DFT results

- Zn3MgHg2SSe5 in Cm: DFT (PBEsol) mean electron effective mass 0.07 m_e
- SnZrTe10 in Amm2: r2SCAN+rVV10 volume 35 Å³/atom
- Ga2B4As3Sb3 in P3m1, neutral As-on-B antisite (site 2 of 4), 36-atom cell: PBEsol+D3(BJ) (remark: doubtful) net spin moment of the cell 0.003 μB
- BiZrY in I4/mmm: mBEEF (remark: doubtful: it includes the strain energy of another functional's geometry) formation energy -0.7 eV/atom
- PtAg2Cu4 in R3m, (11-20) surface, 4.1 Å film: HISS (remark: doubtful: it includes the strain energy of another functional's geometry) surface energy 1.4 J/m2
- LiRb2Sb in Cmcm: PBE0 onset of strong absorption (10 per μm) 2.864 eV, reflectance at 589 nm 20.92 %, refractive index at 589 nm 2.686, extinction coefficient at 589 nm 0.006, refractive index at 193 nm 1.113, extinction coefficient at 193 nm 1.049
- Al8Mo3 in C2/m, silver substitutional on aluminum (site 4 of 4), 1/24 substitution: hybrid DFT (HSE06) density of states within about 0.4 eV of the Fermi level 0.189 states/eV per atom
- Ga2Te5 in I4/m, (101) surface, 20.6 Å film: PET-MAD-S 1.6+D3(BJ) (machine-learned potential) surface energy 0.4 J/m2